compound, case, method, remark, initial-state Ga 1s core-level binding energy shift relative to the Ga average in the defect-free film [eV], change in the atom's initial-state Ga 1s binding energy on introducing the defect [eV]
amorphous InGaZnO4 with a low mass density of 4.75 g cm⁻³, "Ga atom (bonded to 4 O; 3.20 Å from the defect) at an O vacancy holding one H (charge -1; as H on metal; the missing O was bonded to 1 In, 1 Ga and 1 Zn; nearest metals Zn at 1.6 Å, Ga at 2.0 Å, In at 2.5 Å, Ga at 3.2 Å and Zn at 3.7 Å)", r2SCAN meta-GGA, "not checked against measurements; a learned potential made the glass; metals trap two of the electrons, and in HSE06 such forms are almost never as stable as charge +1; without the cell's charged background, about 0.2 eV higher per unit of positive charge; with the core hole its sign may differ", 0.06, -0.41
amorphous InGaZnO_x (In/Ga/Zn molar ratio 1/3/2), "Ga atom (bonded to 4 O; 3.29 Å from the defect) at an O vacancy holding one H (charge -1; as H on metal; the missing O was bonded to 2 In and 1 Ga; nearest metals Ga at 1.8 Å, In at 1.8 Å, In at 2.0 Å, Ga at 3.2 Å and Ga at 3.2 Å)", r2SCAN meta-GGA, "not checked against measurements; a learned potential made the glass; it may ionize in a larger cell; metals trap two of the electrons, and in HSE06 such forms are almost never as stable as charge +1; without the cell's charged background, about 0.2 eV higher per unit of positive charge; with the core hole its sign may differ", -0.20, -0.13
Ga2O3 (amorphous), "Ga atom (bonded to 4 O; 3.80 Å from the defect) at an O vacancy holding two H (charge +2; as one H on metal and a hydroxyl; the missing O was bonded to 3 Ga; nearest metals Ga at 1.8 Å, Ga at 1.9 Å, Ga at 2.2 Å, Ga at 2.8 Å and Ga at 2.9 Å)", r2SCAN meta-GGA, "not checked against measurements; a learned potential made the glass; without the cell's charged background, about 0.2 eV higher per unit of positive charge; with the core hole its sign may differ", 0.11, 0.01